1. In₂O₃ (amorphous), In atom (bonded to 6 O at 2.14 to 2.28 Å), undefected host, quenched structure no. 3: r2SCAN with semicore states (remark: such values missed their lab check, which had only other elements; a learned potential made the glass) ¹¹⁵In nuclear quadrupole coupling constant (C_Q) 139 MHz
2. amorphous InGaZnO4 (cooled at 270 K/ps), In atom (bonded to 6 O; 2.69 Å from the defect) at an O vacancy (charge +2; the missing O was bonded to 3 In and 1 Ga; nearest metals In at 2.2 Å, In at 2.3 Å, Ga at 2.3 Å, In at 2.7 Å and In at 3.4 Å): LAK on r2SCAN geometries (remark: such values missed their lab check, which had only other elements; a learned potential made the glass; the structure isn't a minimum in HSE06) ¹¹⁵In nuclear quadrupole coupling constant (C_Q) -152 MHz
3. amorphous InGaZnO_x (In/Ga/Zn molar ratio 2/1/1), In atom (bonded to 5 O; 2.65 Å from the defect) at an O vacancy holding one H (charge +1; as H on metal; the missing O was bonded to 3 In and 1 Zn; nearest metals Zn at 1.9 Å, In at 2.1 Å, In at 2.5 Å, In at 2.6 Å and Zn at 3.5 Å): r²SCAN (remark: such values missed their lab check, which had only other elements; a learned potential made the glass) ¹¹⁵In nuclear quadrupole coupling constant (C_Q) 395 MHz, η (EFG) 0.14
4. indium zinc oxide (amorphous, 5 In per 1 Zn), In atom (bonded to 4 O and 1 H; to 4 O without the defect; 1.92 Å from the defect) at interstitial H (charge -1; as H on metal; nearest metals In at 1.9 Å, In at 1.9 Å, Zn at 2.8 Å, Zn at 2.9 Å and In at 3.1 Å): r²SCAN (remark: such values missed their lab check, which had only other elements; a learned potential made the glass; usually not the lowest form at this charge; includes a lasting rearrangement of the glass) ¹¹⁵In nuclear quadrupole coupling constant (C_Q) 242 MHz, η (EFG) 0.72
5. amorphous In-Ga-Zn oxide (In:Ga:Zn = 1:2:1), In atom (bonded to 5 O at 2.09 to 2.39 Å), defect-free, quenched sample 2: r²SCAN (remark: such values missed their lab check, which had only other elements; a learned potential made the glass) ¹¹⁵In nuclear quadrupole coupling constant (C_Q) -212 MHz, η (EFG) 0.54
6. amorphous InGaZnO_x (In/Ga/Zn molar ratio 4/2/3), In atom (bonded to 6 O; 3.67 Å from the defect) at interstitial H (charge +1; as a hydroxyl; nearest metals Zn at 2.3 Å, In at 2.6 Å, In at 2.6 Å, Zn at 2.6 Å and In at 3.0 Å): r²SCAN (remark: such values missed their lab check, which had only other elements; a learned potential made the glass; the structure isn't a minimum in HSE06; includes a lasting rearrangement of the glass) ¹¹⁵In nuclear quadrupole coupling constant (C_Q) -224 MHz, η (EFG) 0.35
7. amorphous InGaZnO_x (In/Ga/Zn molar ratio 5/1/6), In atom (bonded to 6 O; to 7 O without the defect; 3.96 Å from the defect) at an O vacancy holding one H (charge -1; as H on metal; the missing O was bonded to 1 In and 3 Zn; nearest metals Zn at 1.6 Å, Zn at 1.8 Å, In at 2.0 Å, Zn at 2.2 Å and Zn at 3.1 Å): LAK on r2SCAN geometries (remark: such values missed their lab check, which had only other elements; a learned potential made the glass; it may ionize in a larger cell; metals trap two of the electrons, and in HSE06 such forms are almost never as stable as charge +1) ¹¹⁵In nuclear quadrupole coupling constant (C_Q) 210 MHz
8. amorphous In-Ga-Zn oxide (In:Ga:Zn = 10:1:1), In atom (bonded to 7 O; to 6 O without the defect; 3.34 Å from the defect) at interstitial H (charge -1; as a hydroxyl; nearest metals In at 2.6 Å, In at 2.7 Å, In at 2.7 Å, In at 2.8 Å and In at 2.9 Å): LAK on r2SCAN geometries (remark: such values missed their lab check, which had only other elements; a learned potential made the glass; it may ionize in a larger cell; metals trap two of the electrons, and in HSE06 such forms are almost never as stable as charge +1) ¹¹⁵In nuclear quadrupole coupling constant (C_Q) 135 MHz
9. indium gallium oxide (amorphous, 3 In per 1 Ga), In atom (bonded to 5 O at 2.02 to 2.35 Å), undefected host, quenched structure no. 1: LAK on r2SCAN geometries (remark: such values missed their lab check, which had only other elements; a learned potential made the glass) ¹¹⁵In nuclear quadrupole coupling constant (C_Q) -200 MHz
10. amorphous InGaZnO_x (In/Ga/Zn molar ratio 1/3/2), In atom (bonded to 6 O; 3.89 Å from the defect) at an O vacancy holding two H (charge +2; as one H on metal and a hydroxyl; the missing O was bonded to 2 In and 1 Ga; nearest metals Ga at 1.9 Å, In at 2.1 Å, In at 2.2 Å, Ga at 3.2 Å and Ga at 3.2 Å): r²SCAN (remark: such values missed their lab check, which had only other elements; a learned potential made the glass) ¹¹⁵In nuclear quadrupole coupling constant (C_Q) -266 MHz, η (EFG) 0.73
11. amorphous In-Ga-Zn oxide (In:Ga:Zn = 4:1:1), In atom (bonded to 6 O; 2.95 Å from the defect) at interstitial H (charge -1; as H on metal; nearest metals In at 1.9 Å, In at 2.1 Å, In at 2.9 Å, In at 3.0 Å and Zn at 3.4 Å): LAK on r2SCAN geometries (remark: such values missed their lab check, which had only other elements; a learned potential made the glass; usually not the lowest form at this charge) ¹¹⁵In nuclear quadrupole coupling constant (C_Q) -143 MHz
12. amorphous InGaZnO_x (In/Ga/Zn molar ratio 3/1/1), In atom (bonded to 4 O; 3.91 Å from the defect) at interstitial H (charge -1; as H on metal; nearest metals In at 1.8 Å, In at 2.2 Å, Ga at 2.9 Å, In at 3.0 Å and Zn at 3.7 Å): r²SCAN (remark: such values missed their lab check, which had only other elements; a learned potential made the glass; usually not the lowest form at this charge; includes a lasting rearrangement of the glass) ¹¹⁵In nuclear quadrupole coupling constant (C_Q) 210 MHz, η (EFG) 0.30